DFT results

1. Ga$_{2}$Ca$_{3}$Ge$_{3}$O$_{12}$ (Ia-3d, No. 230), at a temperature of 600 K: r²SCAN cutoff frequency for 50% of the phonon heat transport 55 cm^-1, cutoff frequency for 90% of the phonon heat transport 160 cm^-1
2. Al$_{2}$Ca$_{2}$O$_{5}$ (Fmmm, No. 69), native Ca interstitial, optimal growth conditions for forming the defect: r²SCAN with HSE06 band edges (remark: further charges may be stable) defect formation enthalpy with the Fermi energy at midgap 0.61 eV
3. Sr2CaMg (Imm2): r²SCAN net spin moment 0.0 μB/atom
4. Pt$_{2}$PaLi$_{2}$ (R-3m, No. 166): r²SCAN electric field gradient V$_{zz}$ at Pt -25.4 ×10²¹ V/m², η of the EFG at Pt 0.00
5. Rh$_{0.125}$Ge$_{0.875}$Se (Pnma, No. 62), substitutionally disordered alloy: r²SCAN+rVV10 (remark: The cell didn't keep the structure that is given, since its layers have bonded to each other (one Rh-Se contact between them has closed from 3.13 to 2.43 Å), so its values are those of a distorted form) mixing enthalpy 43.2 meV per atom, interaction parameter of mixing Ω$_{mix}$ 0.790 eV per shared site, D$_{calc}$ 5.83 g cm⁻³, relative volume of mixing ΔV$_{mix}$/V$_{Vegard}$ -3.2 %
6. Pt$_{3}$Ni$_{2}$Y (P6/mmm, No. 191): r²SCAN electric field gradient V$_{zz}$ at Pt -22.2 ×10²¹ V/m², η of the EFG at Pt 0.39
7. Zn$_{3}$Ni$_{12}$Cr (P4/mmm, No. 123): r²SCAN with spin–orbit coupling MAE density -0.19 MJ/m³, E$_{MCA}$ -0.027 meV per magnetic atom
8. Ir$_{4}$Ni$_{3}$V$_{2}$ (C2/m, No. 12): r²SCAN T$_{C}$ 126 K, mean-field estimate of the ordering temperature 164 K, Curie–Weiss temperature 152 K, width of the magnon spectrum 336 meV
9. Pt$_{2}$Ni$_{3}$ (R-3m, No. 166): r²SCAN electric field gradient V$_{zz}$ at Pt 6.64 ×10²¹ V/m², η of the EFG at Pt 0.00
10. RhHg$_{2}$KCl$_{8}$ (P-1, No. 2): r²SCAN+rVV10 electric field gradient V$_{zz}$ at Hg -26.9 ×10²¹ V/m², η of the EFG at Hg 0.76
11. ordered MgTe$_{0.25}$Se$_{0.75}$ (R3m, No. 160), substitutional Mn impurity at the Mg site, at (0, 0, 0) on Wyckoff site 3a, growth optimized to form this defect: r²SCAN+rVV10 with HSE06 band edges defect formation enthalpy with the Fermi energy at midgap 0.06 eV
12. Au$_{2}$Pd$_{3}$Fe (Cmmm, No. 65): r²SCAN with spin–orbit coupling orbital moment μ$_{L}$ of Fe for spins parallel to the a axis 0.059 μB, Fe orbital moment for magnetization along the b axis 0.055 μB
13. ordered Hg$_{0.5}$Cd$_{0.5}$S (P3m1, No. 156): r²SCAN+rVV10 and r²SCAN hole polaron effective mass 1.1 m₀
14. trigonal germanium dioxide (10-10)/InGaN$_{2}$(010) [wurtzite (10-10)] interface: r²SCAN+rVV10 work per unit area to separate the interface into two free surfaces 1.79 J m⁻², interface dipole barrier 0.76 eV
15. Ti$_{3}$InN(100)/potassium magnesium hydride (100) interface: r²SCAN+rVV10 (remark: this method failed a lab check: work of separation) work per unit area to separate the interface into two free surfaces 2.16 J m⁻²
16. Nb$_{2}$AuCuS$_{4}$ (P-3m1, No. 164): r²SCAN electric field gradient V$_{zz}$ at Au -40.7 ×10²¹ V/m², η of the EFG at Au 0.00
17. BiSiSe$_{3}$ (R-3, No. 148), interstitial H atom: HSE06 (+/−) CTL above the VBM 0.59 eV, (+/−) CTL below the CBM 0.71 eV
18. Hg$_{3}$GeS$_{2}$F$_{6}$ (P-3m1, No. 164): r²SCAN+rVV10 electric field gradient V$_{zz}$ at Hg -66.2 ×10²¹ V/m², η of the EFG at Hg 0.29, Hg quadrupolar coupling constant C$_{Q}$ (absolute value) 620 MHz, highest NQR transition frequency for Hg 314 MHz
19. Sn$_{3}$As$_{2}$Te$_{2}$S$_{4}$ (R-3m, No. 166), hole carriers: r²SCAN with spin–orbit coupling (remark: The undoped crystal's own electrons and holes change the coefficient by 10 μV/K or more up to 10¹⁸ per cm³ at 300 K, up to 10¹⁹ at 600 K and up to 10²⁰ at 900 K, and the second set's often at heavier doping and lower temperature too. Those values hang on the gap, and on giving electrons and holes the same relaxation time. r2SCAN usually makes a gap too narrow. HSE06 gives these bands a gap of 0.18 eV) thermopower at 600 K for a doping level of 1e+21 cm⁻³ 72 uV/K
20. BaNbSbO6 (P-31c), Cr on Nb's site, in the growth that favours it most: r²SCAN with HSE06 band edges defect formation enthalpy with the Fermi energy at midgap 1.23 eV
21. monoclinic Sr$_{2}$SiO$_{4}$, substitutional Fe impurity at the Sr site, crystallographic site 4e, x/a = 0.31, y/b = 0.16, z/c = 0.08: r²SCAN with HSE06 band edges zero-phonon transition energy for electron capture by the q = +1 defect 4.13 eV, lattice relaxation energy for electron capture by the +1 charge state 1.37 eV, ⟨ħω⟩ (e⁻ capture, initial q = +1) 63 meV, classical NMP barrier (e⁻ capture, initial charge state +1) 1.39 eV, peak emission energy E$_{em}$ for electron capture at charge +1 (if radiative) 2.76 eV, emission linewidth at 300 K for electron capture by the +1 charge state 0.76 eV
22. VHoO$_{3}$ (P2$_{1}$/c, No. 14): r²SCAN+U shifted to the HSE06 gap refractive index n (λ → ∞) 2.15, ε$_{inf}$ 4.61, RI at 589 nm 2.23, optical anisotropy Δn in the long-wavelength limit 0.090, Δn(589 nm) 0.162, Abbe number 14
23. RbKAu2Te2 (P-3m1): r²SCAN+rVV10 electric field gradient V$_{zz}$ at Au 39.5 ×10²¹ V/m², η of the EFG at Au 0.00, Au quadrupolar coupling constant C$_{Q}$ (absolute value) 522 MHz, highest NQR transition frequency for Au 261 MHz
24. gallium nitride–a-TiO$_{1.71}$N$_{0.19}$ interface: r²SCAN (remark: a learned potential made the glass) gate dielectric density 3.338 g cm⁻³, ε$_{∞}$ of the gate dielectric 4.990